Relaxed structures from a DFT study of S on Ge's site at the perfect screw dislocation in Ge (Fd-3m)

They can include metastable forms and reference structures, such as a clean host or a free molecule. Learned potentials proposed many of the starting structures, and made any amorphous part.

The defect in the dipole's cell (Ge575S), relaxed in r2SCAN:
576
Lattice="21.2816 -19.7002 2.0054 20.7081 19.7002 -2.014 0 0 16.0607" pbc="T T T"
Ge 30.177 10.265 -1.026
Ge 27.841 9.5 -0.805
Ge 13.867 9.368 -0.709
Ge 25.516 6.252 -0.625
Ge 13.868 6.909 -0.649
Ge 16.187 10.208 -0.58
Ge 23.18 10.273 -0.582
Ge 25.487 13.586 -0.621
Ge 18.558 6.138 -0.488
Ge 20.873 6.979 -0.488
Ge 20.859 9.439 -0.531
Ge 16.179 12.67 -0.543
Ge 23.168 12.737 -0.525
Ge 18.497 13.505 -0.476
Ge 18.595 3.68 -0.339
Ge 18.469 15.964 -0.338
Ge 20.779 16.814 -0.321
Ge 20.716 19.272 -0.063
Ge 16.457 0.384 -0.017
Ge 23.343 0.446 -0.034
Ge 40.81 0.401 -0.003
Ge 30.086 0.61 0.036
Ge 14.197 -0.468 0.061
Ge 5.838 0.469 0.084
Ge 21.079 -2.866 0.291
Ge 25.754 -3.64 0.448
Ge 14.116 -2.932 0.381
Ge 5.715 2.919 0.377
Ge 36.086 3.635 0.372
Ge 33.774 2.776 0.475
Ge 8.047 3.672 0.637
Ge 11.828 -6.288 0.742
Ge 11.837 -3.87 0.668
Ge 28.053 -2.752 0.651
Ge 8.045 6.153 0.746
Ge 31.371 6.997 0.842
Ge 31.368 9.452 0.928
Ge 30.437 -9.378 1.006
Ge 30.409 -6.882 0.971
Ge 10.349 9.436 1.036
Ge 9.474 -6.978 1.071
Ge 10.356 6.964 1.106
Ge 29.028 3.911 1.204
Ge 29.018 6.318 1.157
Ge 12.688 10.206 1.249
Ge 32.753 -6.146 1.256
Ge 26.679 10.284 1.264
Ge 26.674 12.754 1.334
Ge 32.724 -3.668 1.366
Ge 7.062 -2.776 1.434
Ge 12.756 2.803 1.415
Ge 15.052 6.11 1.406
Ge 24.372 6.986 1.44
Ge 17.36 9.403 1.443
Ge 24.357 9.453 1.41
Ge 26.708 3.09 1.456
Ge 22.049 6.162 1.527
Ge 17.373 6.943 1.493
Ge 19.679 10.24 1.478
Ge 19.665 12.699 1.524
Ge 15.001 13.49 1.452
Ge 21.981 13.538 1.509
Ge 4.748 -3.645 1.555
Ge 35.069 -2.926 1.603
Ge 26.688 0.672 1.616
Ge 15.075 3.648 1.558
Ge 10.758 -0.565 1.679
Ge 19.774 2.855 1.705
Ge 22.082 3.703 1.674
Ge 21.948 15.997 1.656
Ge 34.963 -0.476 1.866
Ge 17.558 -0.45 2.05
Ge 24.5 -0.376 2.043
Ge 2.29 0.435 1.983
Ge 12.974 0.374 1.975
Ge 19.865 0.403 2.002
Ge 37.29 0.376 1.974
Ge 6.975 -0.341 2.115
Ge 20.041 -16.842 2.266
Ge 22.346 -15.986 2.294
Ge 22.264 -3.676 2.338
Ge 17.596 -2.907 2.291
Ge 37.252 2.825 2.337
Ge 22.321 -13.526 2.436
Ge 15.288 -3.748 2.39
Ge 24.588 -2.84 2.415
Ge 4.544 3.739 2.39
Ge 15.344 -13.596 2.55
Ge 17.664 -12.758 2.468
Ge 24.635 -12.682 2.52
Ge 17.652 -10.295 2.527
Ge 19.97 -9.452 2.491
Ge 19.963 -6.989 2.452
Ge 15.303 -6.204 2.526
Ge 22.28 -6.142 2.474
Ge 24.631 -10.22 2.562
Ge 10.624 -2.892 2.615
Ge 30.245 0.716 2.598
Ge 32.606 3.694 2.606
Ge 12.994 -9.483 2.724
Ge 26.947 -9.372 2.711
Ge 12.991 -7.035 2.736
Ge 26.949 -6.91 2.661
Ge 9.201 3.009 2.77
Ge 32.572 6.146 2.768
Ge 29.226 -5.971 2.926
Ge 29.149 -3.416 2.945
Ge 30.177 10.261 2.999
Ge 9.104 0.598 3.051
Ge 30.271 3.071 3.107
Ge 8.298 -6.132 3.153
S 28.152 0.109 3.247
Ge 11.546 6.122 3.183
Ge 27.858 7.001 3.247
Ge 27.848 9.466 3.248
Ge 33.964 -7.038 3.253
Ge 8.313 -3.657 3.278
Ge 11.552 3.649 3.324
Ge 13.858 9.405 3.307
Ge 31.557 -2.866 3.402
Ge 25.55 6.148 3.444
Ge 13.871 6.938 3.37
Ge 16.185 10.218 3.434
Ge 23.175 10.263 3.431
Ge 25.482 13.571 3.382
Ge 18.549 6.129 3.523
Ge 20.867 6.969 3.524
Ge 20.854 9.429 3.481
Ge 16.173 12.677 3.468
Ge 23.165 12.726 3.486
Ge 18.49 13.515 3.54
Ge 36.263 -3.751 3.595
Ge 3.543 -2.842 3.624
Ge 16.268 2.819 3.624
Ge 25.597 3.663 3.577
Ge 38.576 -2.912 3.69
Ge 23.264 2.879 3.699
Ge 18.583 3.669 3.67
Ge 18.462 15.975 3.677
Ge 20.771 16.821 3.699
Ge 38.525 -0.453 3.924
Ge 3.38 -0.397 3.98
Ge 21.045 -0.428 4.035
Ge 16.318 0.373 3.999
Ge 23.344 0.426 4.025
Ge 33.907 0.383 3.987
Ge 40.83 0.397 3.981
Ge 20.693 19.276 3.978
Ge 13.996 -0.487 4.108
Ge 5.638 0.457 4.066
Ge 23.522 -16.811 4.274
Ge 18.86 -16.031 4.308
Ge 18.763 -3.73 4.316
Ge 21.07 -2.884 4.307
Ge 31.662 -0.532 4.255
Ge 14.111 -2.936 4.395
Ge 5.713 2.921 4.394
Ge 36.066 3.645 4.411
Ge 18.831 -13.57 4.456
Ge 25.807 -13.503 4.53
Ge 21.147 -12.726 4.453
Ge 21.134 -10.267 4.502
Ge 16.476 -7.022 4.522
Ge 23.438 -6.966 4.513
Ge 18.79 -6.188 4.453
Ge 25.739 -3.681 4.509
Ge 33.745 2.812 4.541
Ge 14.187 -12.764 4.607
Ge 16.486 -9.479 4.551
Ge 23.451 -9.426 4.554
Ge 25.759 -6.14 4.627
Ge 11.777 -3.687 4.646
Ge 28.127 -12.684 4.71
Ge 14.173 -10.315 4.682
Ge 28.125 -10.226 4.733
Ge 11.779 -6.167 4.745
Ge 7.992 3.86 4.692
Ge 8 6.28 4.777
Ge 30.44 -6.958 4.934
Ge 27.906 -2.554 4.943
Ge 31.35 6.92 4.85
Ge 31.348 9.395 4.94
Ge 30.448 -9.427 4.99
Ge 10.357 9.438 5.049
Ge 9.465 -6.971 5.1
Ge 10.353 6.975 5.114
Ge 32.801 -6.278 5.246
Ge 29.036 6.072 5.189
Ge 32.806 -3.856 5.321
Ge 29.051 3.558 5.255
Ge 12.688 10.218 5.292
Ge 26.661 10.301 5.274
Ge 7.072 -2.819 5.415
Ge 15.048 6.094 5.416
Ge 24.363 6.976 5.442
Ge 24.351 9.445 5.418
Ge 26.656 12.76 5.351
Ge 26.801 2.536 5.476
Ge 12.764 2.765 5.46
Ge 22.041 6.156 5.538
Ge 17.369 6.937 5.506
Ge 17.358 9.4 5.455
Ge 19.679 10.238 5.489
Ge 19.668 12.7 5.534
Ge 15.006 13.49 5.473
Ge 21.987 13.541 5.518
Ge 4.754 -3.667 5.556
Ge 35.09 -2.932 5.604
Ge 15.082 3.626 5.574
Ge 9.073 0.551 5.694
Ge 19.762 2.852 5.711
Ge 22.073 3.696 5.678
Ge 21.958 16.004 5.665
Ge 35.15 -0.466 5.896
Ge 26.927 -0.111 5.896
Ge 17.547 -0.459 6.009
Ge 6.857 -0.39 5.979
Ge 2.286 0.432 6.05
Ge 19.837 0.396 5.976
Ge 37.418 0.376 5.987
Ge 24.491 -0.5 6.06
Ge 12.856 0.329 6.135
Ge 20.044 -16.849 6.274
Ge 22.35 -15.999 6.304
Ge 17.583 -2.914 6.298
Ge 37.276 2.82 6.343
Ge 22.323 -13.54 6.449
Ge 15.277 -3.761 6.409
Ge 22.182 -3.746 6.366
Ge 24.475 -2.931 6.43
Ge 4.54 3.736 6.404
Ge 17.655 -12.762 6.49
Ge 24.638 -12.699 6.535
Ge 17.641 -10.305 6.546
Ge 19.956 -9.472 6.511
Ge 19.935 -7.019 6.475
Ge 15.294 -6.221 6.534
Ge 22.245 -6.192 6.497
Ge 15.338 -13.596 6.582
Ge 24.625 -10.242 6.577
Ge 9.203 2.875 6.638
Ge 12.972 -9.506 6.71
Ge 26.951 -9.434 6.723
Ge 12.971 -7.043 6.702
Ge 26.94 -6.973 6.675
Ge 32.505 3.631 6.683
Ge 29.246 -3.724 6.801
Ge 10.624 -3.021 6.778
Ge 32.521 6.105 6.805
Ge 29.266 -6.178 6.902
Ge 31.687 -0.616 6.942
Ge 30.168 10.235 7.003
Ge 10.728 -0.612 7.067
Ge 8.275 -6.131 7.177
Ge 31.595 -3.029 7.249
Ge 11.527 6.114 7.192
Ge 27.842 6.981 7.194
Ge 27.838 9.444 7.221
Ge 33.965 -7.024 7.31
Ge 8.273 -3.66 7.327
Ge 30.194 2.846 7.326
Ge 11.513 3.639 7.308
Ge 13.866 9.367 7.315
Ge 25.556 6.07 7.388
Ge 13.866 6.908 7.378
Ge 16.184 10.209 7.448
Ge 23.177 10.269 7.438
Ge 25.484 13.585 7.406
Ge 25.598 3.56 7.472
Ge 18.554 6.136 7.539
Ge 20.871 6.974 7.536
Ge 20.856 9.435 7.496
Ge 16.179 12.67 7.482
Ge 23.166 12.735 7.502
Ge 36.269 -3.753 7.603
Ge 3.563 -2.844 7.628
Ge 16.283 2.827 7.648
Ge 18.496 13.507 7.553
Ge 38.576 -2.91 7.714
Ge 23.251 2.849 7.69
Ge 18.591 3.677 7.685
Ge 18.471 15.966 7.689
Ge 20.778 16.819 7.708
Ge 33.832 0.322 7.859
Ge 38.523 -0.456 7.981
Ge 3.519 -0.395 8.002
Ge 20.975 -0.444 8.026
Ge 16.452 0.38 8.004
Ge 23.279 0.399 7.987
Ge 40.807 0.402 8.019
Ge 20.715 19.275 7.961
Ge 14.191 -0.47 8.087
Ge 27.867 -0.497 8.142
Ge 5.838 0.469 8.115
Ge 23.514 -16.81 8.299
Ge 18.872 -16.026 8.319
Ge 18.731 -3.737 8.338
Ge 21.032 -2.894 8.326
Ge 30.053 0.536 8.326
Ge 14.11 -2.936 8.411
Ge 5.715 2.918 8.408
Ge 36.075 3.623 8.412
Ge 18.838 -13.569 8.468
Ge 21.151 -12.728 8.465
Ge 21.136 -10.271 8.517
Ge 16.454 -7.036 8.542
Ge 23.439 -6.979 8.527
Ge 18.767 -6.197 8.469
Ge 25.747 -3.691 8.491
Ge 33.76 2.757 8.526
Ge 25.808 -13.506 8.555
Ge 14.145 -12.78 8.629
Ge 16.465 -9.495 8.569
Ge 23.453 -9.434 8.57
Ge 25.759 -6.147 8.637
Ge 14.139 -10.312 8.698
Ge 11.831 -3.879 8.698
Ge 28.093 -2.894 8.743
Ge 8.048 3.668 8.669
Ge 28.121 -12.673 8.779
Ge 28.123 -10.221 8.783
Ge 11.821 -6.3 8.773
Ge 8.046 6.147 8.78
Ge 31.348 6.965 8.881
Ge 30.462 -9.455 9.021
Ge 30.462 -6.995 8.964
Ge 31.355 9.427 8.963
Ge 9.467 -7 9.1
Ge 10.36 6.95 9.144
Ge 10.358 9.415 9.078
Ge 28.997 6.261 9.203
Ge 32.773 -6.171 9.276
Ge 28.984 3.839 9.267
Ge 12.694 10.195 9.281
Ge 26.678 10.274 9.277
Ge 32.775 -3.69 9.367
Ge 12.753 2.807 9.448
Ge 15.049 6.111 9.436
Ge 24.38 6.946 9.414
Ge 24.362 9.425 9.407
Ge 26.672 12.746 9.354
Ge 7.061 -2.776 9.464
Ge 22.05 6.148 9.543
Ge 17.37 6.943 9.521
Ge 17.357 9.404 9.473
Ge 19.676 10.24 9.505
Ge 15.008 13.485 9.483
Ge 21.976 13.542 9.533
Ge 4.746 -3.645 9.584
Ge 35.105 -2.937 9.62
Ge 26.709 2.887 9.565
Ge 15.074 3.648 9.587
Ge 19.661 12.7 9.554
Ge 10.759 -0.567 9.71
Ge 19.766 2.848 9.724
Ge 22.079 3.687 9.682
Ge 21.943 16 9.685
Ge 34.994 -0.486 9.881
Ge 2.289 0.437 10.011
Ge 12.975 0.376 10.006
Ge 19.837 0.396 10.023
Ge 26.619 0.44 9.97
Ge 37.31 0.376 9.996
Ge 17.536 -0.457 10.078
Ge 24.37 -0.423 10.056
Ge 6.975 -0.341 10.146
Ge 20.041 -16.843 10.295
Ge 22.346 -15.988 10.324
Ge 17.579 -2.913 10.328
Ge 15.275 -3.756 10.425
Ge 22.225 -3.71 10.362
Ge 24.534 -2.867 10.419
Ge 37.263 2.824 10.366
Ge 4.545 3.738 10.422
Ge 22.319 -13.531 10.467
Ge 17.655 -12.769 10.501
Ge 19.96 -9.466 10.522
Ge 19.945 -7.007 10.484
Ge 22.259 -6.166 10.504
Ge 15.334 -13.609 10.584
Ge 24.634 -12.692 10.552
Ge 17.642 -10.307 10.558
Ge 24.63 -10.233 10.594
Ge 15.292 -6.214 10.559
Ge 10.624 -2.894 10.645
Ge 26.946 -9.392 10.744
Ge 26.951 -6.937 10.691
Ge 32.553 3.645 10.655
Ge 12.98 -9.499 10.757
Ge 12.981 -7.048 10.769
Ge 29.318 -3.699 10.838
Ge 9.203 3.008 10.803
Ge 32.548 6.114 10.807
Ge 29.293 -6.16 10.914
Ge 30.112 0.593 10.953
Ge 30.174 10.269 11.026
Ge 9.105 0.597 11.083
Ge 8.296 -6.137 11.178
Ge 30.201 3.008 11.192
Ge 11.544 6.127 11.227
Ge 33.976 -7.051 11.282
Ge 8.313 -3.66 11.305
Ge 27.841 7.029 11.265
Ge 13.858 9.404 11.345
Ge 27.842 9.485 11.269
Ge 31.635 -2.914 11.405
Ge 11.552 3.652 11.362
Ge 25.524 6.196 11.447
Ge 13.872 6.937 11.405
Ge 23.176 10.261 11.432
Ge 25.482 13.572 11.404
Ge 18.55 6.128 11.549
Ge 20.869 6.966 11.543
Ge 20.855 9.427 11.503
Ge 16.185 10.217 11.469
Ge 16.17 12.677 11.506
Ge 23.165 12.725 11.5
Ge 36.276 -3.757 11.625
Ge 25.536 3.739 11.559
Ge 18.488 13.515 11.574
Ge 38.585 -2.913 11.721
Ge 3.539 -2.84 11.654
Ge 16.268 2.82 11.654
Ge 23.235 2.887 11.722
Ge 18.583 3.668 11.695
Ge 18.458 15.975 11.716
Ge 20.769 16.82 11.734
Ge 27.987 -0.361 11.874
Ge 38.54 -0.454 11.951
Ge 3.377 -0.395 12.009
Ge 16.319 0.375 12.036
Ge 23.274 0.436 12.035
Ge 33.989 0.376 12.009
Ge 40.841 0.4 12.01
Ge 20.692 19.276 12.013
Ge 13.997 -0.484 12.142
Ge 20.997 -0.426 12.065
Ge 5.636 0.459 12.097
Ge 23.523 -16.81 12.304
Ge 18.867 -16.028 12.338
Ge 18.758 -3.732 12.349
Ge 21.063 -2.88 12.334
Ge 31.784 -0.581 12.289
Ge 14.109 -2.933 12.43
Ge 5.714 2.922 12.426
Ge 36.079 3.65 12.436
Ge 18.835 -13.568 12.486
Ge 21.15 -12.722 12.484
Ge 21.139 -10.261 12.533
Ge 23.45 -6.956 12.537
Ge 18.785 -6.19 12.484
Ge 25.743 -3.645 12.494
Ge 25.808 -13.505 12.562
Ge 14.168 -12.785 12.64
Ge 16.477 -9.488 12.582
Ge 23.458 -9.418 12.583
Ge 16.471 -7.028 12.553
Ge 25.771 -6.113 12.647
Ge 33.763 2.806 12.561
Ge 28.128 -12.689 12.743
Ge 14.163 -10.329 12.714
Ge 11.776 -3.684 12.677
Ge 28.06 -2.777 12.651
Ge 7.993 3.861 12.725
Ge 28.127 -10.232 12.768
Ge 11.779 -6.164 12.775
Ge 8.001 6.281 12.811
Ge 31.364 6.966 12.88
Ge 30.455 -9.449 13.037
Ge 30.463 -6.992 12.987
Ge 31.359 9.43 12.97
Ge 9.464 -6.966 13.128
Ge 10.348 9.459 13.11
Ge 29.041 6.187 13.22
Ge 10.349 6.989 13.161
Ge 32.819 -6.299 13.281
Ge 29.037 3.72 13.292
Ge 12.686 10.219 13.333
Ge 26.658 10.322 13.298
Ge 32.829 -3.88 13.36
Ge 7.073 -2.819 13.443
Ge 15.052 6.095 13.45
Ge 24.339 7.037 13.448
Ge 24.34 9.487 13.434
Ge 26.656 12.775 13.377
Ge 12.768 2.766 13.494
Ge 17.375 6.935 13.538
Ge 17.362 9.398 13.487
Ge 19.684 10.236 13.518
Ge 15 13.491 13.514
Ge 21.992 13.533 13.545
Ge 4.754 -3.667 13.581
Ge 35.106 -2.937 13.636
Ge 26.714 2.945 13.567
Ge 15.086 3.627 13.608
Ge 22.036 6.172 13.566
Ge 19.671 12.698 13.564
Ge 9.073 0.551 13.725
Ge 19.758 2.859 13.742
Ge 22.062 3.712 13.706
Ge 21.96 15.998 13.695
Ge 26.821 0.497 13.836
Ge 35.2 -0.47 13.931
Ge 6.856 -0.39 14.008
Ge 24.515 -0.383 14.038
Ge 19.84 0.406 14.025
Ge 37.455 0.379 14.021
Ge 17.552 -0.452 14.052
Ge 2.286 0.433 14.082
Ge 12.86 0.332 14.171
Ge 20.052 -16.845 14.305
Ge 22.356 -15.994 14.335
Ge 17.592 -2.906 14.332
Ge 15.285 -3.753 14.441
Ge 22.247 -3.684 14.378
Ge 24.558 -2.829 14.437
Ge 37.288 2.824 14.37
Ge 4.541 3.741 14.435
Ge 22.329 -13.534 14.479
Ge 17.663 -12.751 14.518
Ge 19.97 -9.45 14.54
Ge 19.96 -6.99 14.502
Ge 22.277 -6.145 14.519
Ge 15.346 -13.589 14.61
Ge 24.643 -12.69 14.565
Ge 17.653 -10.291 14.575
Ge 24.632 -10.23 14.606
Ge 15.301 -6.211 14.565
Ge 12.982 -9.487 14.739
Ge 12.979 -7.028 14.731
Ge 26.947 -6.945 14.697
Ge 9.204 2.875 14.669
Ge 32.537 3.666 14.684
Ge 26.956 -9.412 14.75
Ge 29.253 -3.641 14.804
Ge 10.626 -3.016 14.809
Ge 32.54 6.136 14.825
Ge 29.263 -6.114 14.91
Ge 31.764 -0.617 14.882
Ge 10.73 -0.608 15.099
Ge 8.277 -6.122 15.206
Ge 11.528 6.115 15.226
Ge 27.84 7.057 15.232
Ge 31.613 -3.011 15.274
Ge 30.214 2.946 15.288
Ge 11.514 3.64 15.341
Ge 33.958 -7.024 15.36
Ge 8.274 -3.654 15.356
Ge 25.515 3.818 15.533
Ge 36.254 -3.751 15.651
Ge 3.565 -2.847 15.658
Ge 16.288 2.829 15.683
Ge 23.241 2.902 15.73
Ge 38.566 -2.911 15.755
Ge 27.883 -0.382 15.894
Ge 33.861 0.335 15.874
Ge 38.525 -0.456 16.028
Ge 3.519 -0.397 16.033
Ge 21.026 -0.411 16.067
Ge 23.516 -16.807 16.331
Ge 18.881 -16.018 16.348
Ge 18.768 -3.716 16.363
Ge 18.846 -13.56 16.497
Ge 21.158 -12.716 16.494
Ge 21.146 -10.256 16.545
Ge 18.787 -6.177 16.497
Ge 25.81 -13.499 16.586
Ge 16.479 -9.479 16.597
Ge 23.462 -9.412 16.597
Ge 16.471 -7.019 16.569
Ge 23.456 -6.95 16.553
Ge 14.161 -12.758 16.655
Ge 14.153 -10.292 16.725
Ge 25.774 -6.108 16.66
Ge 28.123 -12.66 16.809
Ge 28.121 -10.204 16.812
